Compound & Space group & Case & Method & Result & lab value \\
\hline
tetragonal Fe8Zn & I4/mmm, #139 & neutral missing Fe atom (v_Fe) (14-fold site), 27-site supercell & HISS & DOS near EF (about ±0.4 eV) 0.282 states/eV per atom; near-EF spin polarization -36.50 %; net μ_spin per cell 64.62 Bohr magnetons; maximum local spin moment 3.102 Bohr magnetons & - \\
zinc-blende aluminum monophosphide & F-43m, #216 & - & AFQMC & cohesive energy (E_coh) 4.307 eV atom⁻¹ & cohesive energy 198 kcal/mol, or 4.29 eV per atom (zincblende) \\